DFT results

Task: estimate the DFT-r2SCAN result for selenium-substituted ZnO in the wurtzite structure at an anion-site concentration of 2.08% (stress-free, Zn48O47Se cell, lowest unconstrained path found for polarization reversal in 48 formula units) (remark: not checked against measurements).
Answer: polarisation switching barrier 57.7 meV per formula unit

Task: estimate the HSE06 on r²SCAN+rVV10 geometries result for wurtzite Al0.75Sc0.25N with Hf on 6.25% of the cation sites and compensating vacancies on 2.08% of the cation sites ((0001) film at -1% biaxial strain, one quasi-random Al32Sc12Hf3N48 cell, lowest unconstrained path found for polarization reversal in 48 formula units) (remark: not checked against measurements).
Answer: polarisation switching barrier 61.8 meV per formula unit

Q: What does r²SCAN+rVV10 give for polar Pca2₁ ZrO$_2$ containing Lu on 6.25% of cation sites together with compensating O-site vacancies on 1.56% of O sites ((001) film at -2% biaxial strain, one quasi-random Zr30Lu2O63 cell, lowest unconstrained path found for polarization reversal in 32 formula units) (remark: not checked against measurements)?
A: The polarisation switching barrier is 25.1 meV per formula unit.

Q: What does r²SCAN+rVV10 give for polar orthorhombic (Pca21) Hf0.5Zr0.5O2 with Al on 6.25% of the cation sites and W on 3.12% of the cation sites (stress-free, one quasi-random Zr15Hf14Al2WO64 cell, uniform polarization reversal through the tetragonal structure) (remark: not checked against measurements; the tetragonal structure is distorted)?
A: The polarisation switching barrier is 33.6 meV per formula unit, the total energy change on polarization reversal with the dopant configuration frozen is 11.5 meV per formula unit and the half the switched polarization along c is 47.9 μC cm⁻².